{"compound": "Ir₆Hf₅Mg(001) surface", "space_group": "Immm", "system": "6.5 Å film", "method": "HSEsol", "calculated band-gap energy [eV]": 0.00}
{"compound": "delafossite copper(I) aluminate(11-20) surface", "space_group": "R-3m", "system": "8.5 Å film", "method": "HSE06", "calculated band-gap energy [eV]": 3.06}
{"compound": "SnWS₄", "space_group": "Cm", "system": "sheet, 2 layers", "method": "HSE06", "calculated band-gap energy [eV]": 0.00}
{"compound": "Ru₂Si(010) surface", "space_group": "Pnma", "system": "6.0 Å film", "method": "HSE06", "calculated band-gap energy [eV]": 0.00}
{"compound": "Zr3AlC", "space_group": "Cmcm", "method": "r2SCAN+SOC", "calculated band-gap energy [eV]": 0.00}
{"compound": "AuSr₂Sb(110) surface", "space_group": "Fm-3m", "system": "13.7 Å film", "method": "PBEsol", "calculated band-gap energy [eV]": 0.27}
{"compound": "paramontroseite vanadium dioxide", "method": "r2SCAN+rVV10", "calculated band-gap energy [eV]": 0.00, "observed": "VO2 (monoclinic): band gap = 0.7 eV (semiconducting phase below 68 C)"}
{"compound": "BaScAuSe3", "space_group": "P21/m", "method": "HISS", "calculated band-gap energy [eV]": 1.27}
{"compound": "AlCu₁₁(10-10) surface", "space_group": "P-62m", "system": "3.8 Å film", "method": "HSEsol", "calculated band-gap energy [eV]": 0.00}
{"compound": "Co4Ni5", "space_group": "I4/mmm", "method": "r2SCAN+SOC", "calculated band-gap energy [eV]": 0.00}
{"compound": "InGaO2", "space_group": "R-3m", "system": "(11-20) surface, 9.0 Å film", "method": "HSE06", "calculated band-gap energy [eV]": 0.30}
{"compound": "AlGaN₂(010) surface", "space_group": "Pna2₁", "system": "6.3 Å film", "method": "HSE06", "calculated band-gap energy [eV]": 3.55}